DFT results

| crystal | space group | case | experimental value | theory | remark | result |
|---|---|---|---|---|---|---|
| rhombohedral MnFe3Si4 | R3, No. 146 | interstitial Be atom | - | r2SCAN meta-GGA | - | binding energy for single-Be insertion -1.60 eV; volume change on inserting one Be atom 10.2 Å³; change in total magnetization of the cell upon insertion of one Be atom -1.79 Bohr magnetons |
| rhombohedral Ti5Al2CN2 | R-3m, No. 166 | - | - | r2SCAN meta-GGA | - | ΔE_f -1.22 eV/atom |
| orthorhombic Pr2Co2Al(013) slab | Immm, No. 71 | - | - | r2SCAN meta-GGA | - | E_vac − E_F 3.30 eV |
| Sn24Ge7VTe32 | R3m | - | - | r²SCAN+rVV10 | - | density 6.27 g/cm^3; ΔE vs. competing phases 34 meV per atom; atomisation energy per atom 3.29 eV/atom; DOS at the Fermi level 0.00 per eV per atom |
| orthorhombic AgCdVO4 | Pnma, No. 62 | - | - | r2SCAN meta-GGA | - | ΔG_OH* 1.03 eV |
| orthorhombic Co7Ge | Pmm2, No. 25 | - | - | r2SCAN meta-GGA | - | bulk modulus 206 GPa |
| tetragonal FePt2Cu | I4/mmm, No. 139 | - | - | r2SCAN meta-GGA | - | ΔE_f -0.33 eV/atom |
| Ti7Sn4 | R-3m | - | - | r2SCAN meta-GGA | - | elongation of the equilibrium crystal habit 1.08; flatness of the equilibrium crystal shape 1; area fraction of the dominant facet family in the Wulff shape 31 %; surface energy weighted by Wulff facet area fractions 1.416 J m-2; E_f of a 5 nm nanoparticle -0.141 eV/atom; ECS sphericity 0.94 |
| Sn6GeO8 | F-43m | - | - | r2SCAN meta-GGA | - | ΔE_f -1.45 eV/atom |
| orthorhombic Sn3S | Pmm2, No. 25 | - | - | r²SCAN+rVV10 | - | ΔE_f -0.15 eV/atom |
| tetragonal Al2BiP | I-42d, No. 122 | - | - | r2SCAN meta-GGA | - | total magnetic moment per atom 0.00 μB per atom |
| monoclinic La2Zn2O5 | Cc, No. 9 | - | - | HSE06 hybrid DFT | - | theoretical E_g^dir 4.40 eV |
| PrPt5 | P6/mmm | (11-20) surface | - | r2SCAN meta-GGA | - | E_vac − E_F 4.58 eV |
| orthorhombic YSn2(021) slab | Cmcm, No. 63 | - | - | r2SCAN meta-GGA | - | E_vac − E_F 4.35 eV |
| Fe9O10 | P-1 | - | - | r²SCAN+U | - | density 5.55 g/cm^3; ΔE vs. competing phases 42 meV per atom |
| Sr3Al2O6 | R-3m | - | - | r²SCAN+rVV10 | - | vertical energy gap from the conduction band edge to the next band up 1.52 eV; minimum VB1–VB2 splitting over states near the VBM 0.09 eV; lowest hole effective mass in any crystal direction 1.39 mₑ; depth of the highest opposite-spin valence state below the valence band maximum 0.00 eV; energy separation to the next band at the valence band maximum 0.19 eV |
| Sn4GeTe4Se | R3m | (10-14) surface | - | r²SCAN+rVV10 | a learned potential puts a cut that couldn't be used 0.05 J/m² lower | E_vac − E_CBM (semilocal DFT) 3.93 eV; semi-local DFT ionization potential (IP) 4.12 eV |
| orthorhombic Ba2BiInSe5 | Cmc21, No. 36 | - | - | a fit to the RPA's screening (on r²SCAN's bands) | - | inverse screening length 1.19 Å⁻¹ |
| orthorhombic Ca5V3O12 | Pnma, No. 62 | - | - | HSE06 hybrid DFT | - | theoretical E_gap 0.62 eV |
| orthorhombic Zr3InN | Cmcm, No. 63 | dilute limit of Nb doping | - | r2SCAN meta-GGA | - | solution energy of Nb 0.37 eV; Nb solution enthalpy at saturation 0.37 eV; ΔV_rel(Nb) -4.1 Å³ |
| cubic In31AsN32 | Pm-3m, No. 221 | - | - | r2SCAN meta-GGA | - | ΔE_f 0.10 eV/atom |
| rhombohedral As2Te2Se | R-3m, No. 166 | - | As2Te2Se (amorphous): optical gap = 0.83 eV (298 K, photon energy where absorption coefficient is about 8 cm-1, optical transmission) | HSE06 hybrid DFT | - | theoretical E_g^dir 0.75 eV; theoretical band gap with SOC 0.50 eV |
| rhombohedral Ag7In6(10-14) slab | R-3m, No. 166 | - | - | r2SCAN meta-GGA | - | E_vac − E_F 4.19 eV |
| tetragonal ordered Mg0.25Hg0.5Cd0.25Se | I-42m, No. 121 | - | - | r²SCAN+rVV10 | - | ΔE_f -0.65 eV/atom |
| chalcopyrite BeSnP2 | - | Ag-for-Be substitution | - | the study of a defect (r²SCAN, against HSE06's band edges) | - | ΔH_f of the defect at E_F = E_VBM + E_g/2 in its most favorable growth limit 1.10 eV |
| Ba2HoCl7 | P21/c | - | - | r2SCAN meta-GGA | - | self-trapped hole (STH) level above E_v 2.81 eV; E_ST(h⁺) 1.059 eV |
| cubic Cs16Ag7Nd8CuBr48 | Fm-3m, No. 225 | - | - | HSEsol | - | atomic volume 35.8 A^3/atom |
| cubic BiMg2O4 | Fd-3m, No. 227 | - | - | r2SCAN meta-GGA | - | elongation of the equilibrium crystal habit 1; flatness of the equilibrium crystal shape 1; surface energy weighted by Wulff facet area fractions 0.906 J m-2; E_f of a 5 nm nanoparticle -2.027 eV/atom; ECS sphericity 0.96 |
| GdMnAl4 | Pmma | - | - | r2SCAN meta-GGA | - | total magnetic moment per atom 0.88 μB per atom |
| tetragonal HfZn2Al(112) slab | P4/mmm, No. 123 | - | - | DFT (PBEsol) | - | surface energy 2.03 J m-2 |
| orthorhombic CaPdAl | Pbcm, No. 57 | - | - | r2SCAN meta-GGA | - | ΔE_f -0.76 eV/atom |
| monoclinic Li2CuCoO4 | P2/m, No. 10 | - | - | r2SCAN meta-GGA | - | ΔE_f -1.50 eV/atom |